Computed values

DFT-PBEsol predicts that W2VTi [F-43m] has a Debye temperature from elastic wave velocities of 329.6 K.
DFT-PBEsol gives Ruddlesden-Popper dibarium stannate [I4/mmm] (+2% uniaxial strain along [110]) a theoretical bandgap energy of 2.72 eV.
r2SCAN+rVV10 gives SrAgIn [Imm2] (-1.5% biaxial strain in the (001) plane) a D(E) averaged from about 0.2 eV below to about 0.2 eV above EF of 0.552 states/eV per atom, a strain energy per atom of 2.919 meV atom⁻¹ and a mean in-plane stress σ∥ (positive = tensile) of -1.096 GPa.
MACE-MPA-0 (machine-learned potential) predicts that ZnFe2Y3 [P4/mmm] (remark: doubtful: it relaxed to a cell whose proportions differ from the given one's by over 8%; without LO-TO splitting) has a highest phonon wavenumber at q = 0 (without LO–TO splitting) of 153 cm^-1.
SG4 gives ZnCu3Sc2 [P-3m1] (on the lattice of Sc2Ir3Zn) a D(E) averaged from about 0.2 eV below to about 0.2 eV above EF of 0.619 states/eV per atom.
AM05 gives LaZn4Ba [F-43m] a heat of formation of -0.15 eV per atom.
DFT (LDA) gives Au2WTi3 [P4/mmm] (remark: doubtful: it includes the strain energy of another functional's geometry) a heat of formation of -0.31 eV per atom.
PBEsol+DMFT gives PdCoRuW [Pmmm] a largest local d moment surviving at long times in the paramagnet of 0.511 μB, a maximum equal-time d-shell moment of 1.537 μB and a quasiparticle mass enhancement 1/Z of 1.670.
WC gives GaCu2Zr [P6_3/mmc] (on the lattice of ZrCu2Sn) a D(E) averaged from about 0.2 eV below to about 0.2 eV above EF of 0.532 states/eV per atom.
r2SCAN+D3(BJ)-ATM gives disilver oxide (Ag2O) [P4_2/mnm] a heat of formation of -0.05 eV per atom. When Ag2O (Pn-3m) is measured, the formation enthalpy is -31.05 kJ/mol (298.15 K).
r2SCAN+SOC gives Cu3K2CsAs2 [R-3m] (at 2 GPa) a mean atomic volume of 24.4 Å³/atom.
DFT (LDA) predicts that strontium gallate (SrGa2O4) [Pnma] has a theoretical bandgap energy of 2.87 eV. Measurements on SrGa2O4 (phase not stated) find an optical gap of 4.7 eV (optical absorption).
DFT-r2SCAN predicts that Al2NiTi [P4/mmm] has an incompressibility of 141 GPa.
DFT-r2SCAN predicts that Hf4CN2 [I-4m2] has a D(E) averaged from about 0.2 eV below to about 0.2 eV above EF of 0.542 states/eV per atom.
DFT (LDA) gives MoV6 [R-3] (+3% biaxial strain in the (0001) plane, other dimensions held) a D(E) averaged from about 0.2 eV below to about 0.2 eV above EF of 1.570 states/eV per atom.
MACE-MPA-0 (machine-learned potential) gives Sr2PtAu3 [R-3m] a lowest optical phonon frequency at Γ (imaginary shown as negative) of 48.24 cm^-1.
r2SCAN-L predicts that AgCu3In2 [P3m1] has a D(E) averaged from about 0.2 eV below to about 0.2 eV above EF of 0.340 states/eV per atom.
DFT-PBEsol gives SnPd7 [Fm-3m] a Hill-averaged Poisson ratio of 0.379, an isotropic aggregate VP of 4.673 km/s, a polycrystalline shear wave velocity of 2.063 km/s and a Debye temperature from elastic wave velocities of 280.5 K.
DFT-r2SCAN gives Rb3KH4 [Pm-3m] a mean atomic volume of 26.1 Å³/atom.
DFT-PBEsol gives HgAl2Te4 [I-4] a hole effective mass mh* harmonically averaged over directions of 0.235 m0, a modulus of rigidity (Hill average) of 17.39 GPa, a modulus of elasticity (Hill average) of 43.81 GPa, a C11 of 44.88 GPa and a C12 of 19.41 GPa.
DFT-PBEsol gives CaNaAsO4 [I-4] a heat of formation of -2.02 eV per atom.
HLE16 gives W2MoN6 [C222] (at 1 GPa) a theoretical min. direct gap of 0.624 eV.
DFT-r2SCAN gives V3Mo2Rh [P4/mmm] a heat of formation of -0.22 eV per atom.
DFT (LDA) predicts that ordered ZnSe0.75Te0.25 [R3m] has a lowest optical phonon frequency at Γ (imaginary shown as negative) of 37.32 cm^-1.
rVV10 predicts that ordered Zr0.5Hf0.5SeTe [P2/m] has a lowest optical phonon frequency at Γ (imaginary shown as negative) of 38.29 cm^-1.
DFT-HSE06 predicts that CuRb2Cs3Sb2 [R-3m] (+1.5% shear strain between [0001] and [11-20]) has a theoretical bandgap energy of 1.60 eV.
DFT-r2SCAN gives silver aluminum ditelluride (AgAlTe2) [Pmn2_1] (+1.6% biaxial strain in the (100) plane) a lowest optical phonon frequency at Γ (imaginary shown as negative) of 23.25 cm^-1.
MACE-MPA-0 (machine-learned potential) predicts that Fe6Ga3Al2V [Immm] has a heat of formation of -0.21 eV per atom.
DFT-PBEsol gives Sr4Ba3O7 [Immm] (-3.6% uniaxial strain along [001], other dimensions held) (remark: without LO-TO splitting) a highest phonon wavenumber at q = 0 (without LO–TO splitting) of 451 cm^-1.
MACE-MPA-0 (machine-learned potential) gives Ruddlesden–Popper Sr3Ti2O7 [I4/mmm] (-0.8% biaxial strain in the (001) plane) a strain energy per atom of 1.454 meV atom⁻¹ and a mean in-plane stress σ∥ (positive = tensile) of -2.237 GPa.
DFT-PBEsol predicts that Bi2RuLiO6 [R3] (remark: not the ground state) has a heat of formation of -1.30 eV per atom.
DFT-PBEsol predicts that ordered In0.75Al0.25Sb0.25P0.75 [Pmm2] has a heat of formation of -0.20 eV per atom.